Simulation summary

BaN3Ru in Cmcm; r2SCAN; intensity reflection coefficient at 450 nm: 44 %; intensity reflection coefficient at 550 nm: 51 %; intensity reflection coefficient at 633 nm: 55 %; intensity reflection coefficient at 650 nm: 55 %
NbPS6 in I41/acd; r2SCAN+rVV10 shifted to the HSE06 gap; calculated E_onset − E_g: 0.41 eV; direct optical absorption onset E_onset at 10 μm⁻¹: 2.58 eV; α_direct at λ = 589 nm: 2.5 per μm; maximum theoretical PV efficiency for a 0.5-micrometer-thick absorber (direct absorption only): 22.3 %
Ca3YGa4 in P4/mmm; r2SCAN; density of states at the Fermi level: 0.47 per eV per atom
Mn2Ni5Si in Pbam; r2SCAN; log-log slope of magnetic moment versus volume: 0.42; bulk modulus B: 188 GPa
Be2MgO6Te in C2/c; r2SCAN; mean Bader charge on magnesium atoms: 1.76 e; mean Bader charge on beryllium atoms: 1.76 e; mean Bader charge on tellurium atoms: 3.43 e; mean Bader charge on oxygen atoms: -1.45 e
I6RbSbV in P312; r2SCAN+U+rVV10; ΔE to next VB (same spin): 0.01 eV
Ca2Cl8NaSc in P2/m; r2SCAN+rVV10; electron effective mass: 15.00 m_e
Gd5Ir2 in C2/c; r2SCAN; log-log slope of magnetic moment versus volume: 0.09; bulk modulus B: 63.6 GPa
Cu4FeGe2S7 in C2; r2SCAN; effective mass of holes at 18° to the ab-plane normal: 0.79 m_e; hole effective mass along b: 1.9 m_e; m_h* (18° from a): 4.5 m_e
Am2K2O7Ra in I4/mmm; r2SCAN; mean Bader charge on potassium atoms: 0.86 e; mean Bader charge on radium atoms: 1.62 e; mean Bader charge on americium atoms: 2.40 e; mean Bader charge on oxygen atoms: -1.16 e
CsGa3Rb in I4/mmm; r2SCAN shifted to the HSE06 gap; refractive index n (λ → ∞): 3.87; electronic dielectric constant: 15.0; real refractive index (589 nm): 4.94; long-wavelength Δn: 0.425; 589 nm birefringence: 0.998; direct optical absorption onset E_onset at 1 μm⁻¹: 1.10 eV
ordered RaTe0.5S0.5 in R-3m; r2SCAN+rVV10 shifted to the HSE06 gap; direct optical absorption onset E_onset at 1 μm⁻¹: 2.83 eV; calculated E_onset − E_g: 0.24 eV; direct optical absorption onset E_onset at 10 μm⁻¹: 3.21 eV; α_direct at λ = 589 nm: 0.00 per μm; maximum theoretical PV efficiency for a 0.5-micrometer-thick absorber (direct absorption only): 5.9 %